First-principles data

Within r2SCAN+rVV10 with HSE06 band edges, a Si<sub>Ga</sub> center in tetragonal Ag1 Ga1 Te2 (I-42d) (in the growth limit that most favours this defect) (remark: further charges may be stable) is found to have an E<sub>form</sub> at the VBM (q = +1) of 0.00 eV, an E<sub>form</sub> at the VBM (q = 0) of 1.18 eV and an E<sub>form</sub> at the VBM (q = -1) of 2.24 eV.

Within r2SCAN+rVV10 with HSE06 band edges, Mg on Cu's site in Cu2ZnGeTe3S (Cm) (in the growth that favours it most) is found to have an E<sub>form</sub> at the VBM (q = +1) of 0.68 eV and an E<sub>form</sub> at the VBM (q = 0) of 1.15 eV.